{"compound": "Mg4Pt2PdAu", "space_group": "R-3m", "system": "Ga on the Pt site, 1 in 8", "method": "r2SCAN", "substitution energy [eV]": 1.40}
{"compound": "Hf3ZrRh2", "space_group": "P4mm", "system": "W substituting for Zr, 1 in 4", "method": "PBEsol", "substitution energy [eV]": 1.09}
{"compound": "WMo2Ge3Si3", "space_group": "Cm", "system": "Mn on the Mo site (next to 6 Ge and 4 Si), 1 in 6", "method": "PBEsol", "substitution energy [eV]": 0.96}
{"compound": "Ti3Sn", "space_group": "Pm-3m", "system": "Zn on the Sn site, 1 in 8", "method": "LDA", "remark": "doubtful: it includes the strain energy of another functional's geometry", "substitution energy [eV]": 0.66}
{"compound": "VMo3", "space_group": "Fm-3m", "system": "Cr on the vanadium site, 1 in 8", "method": "SevenNet-0 (machine-learned potential)", "substitution energy [eV]": 0.54}
{"compound": "Ag3InAl2Se6", "space_group": "I-4", "system": "Pb substituting for Al (site 3 of 3), 1 in 4", "method": "r²SCAN+rVV10", "remark": "doubtful: it includes the strain energy of another functional's geometry", "substitution energy [eV]": 2.29}
{"compound": "δ3-molybdenum mononitride", "system": "Cr on the Mo site (site 1 of 2), 1 in 16", "method": "WC", "remark": "doubtful: it includes the strain energy of another functional's geometry", "substitution energy [eV]": 0.12}
{"compound": "α-silicon nitride", "space_group": "P31c", "system": "Pd on the Si site (site 1 of 2), 1 in 12", "method": "PBEsol", "substitution energy [eV]": 7.81}
{"compound": "SrHgO2", "space_group": "R-3m", "system": "Bi on the Hg site, 1 in 7", "method": "MS1", "remark": "doubtful: it includes the strain energy of another functional's geometry", "substitution energy [eV]": 0.61}
{"compound": "YSc2Pt9", "space_group": "P4/mmm", "system": "W on the Sc site, 1 in 4", "method": "r²SCAN+rVV10", "substitution energy [eV]": 3.06}
{"compound": "A15 V3Al", "system": "As on the Al site, 1 in 8", "method": "HSE06", "remark": "doubtful: the cells may be in different spin or electronic states, so their differences needn't come from the stated change", "substitution energy [eV]": -1.76}
{"compound": "zinc metasilicate", "space_group": "Ibam", "system": "Mn on the Si site, 1 in 8", "method": "PBEsol", "substitution energy [eV]": 4.81}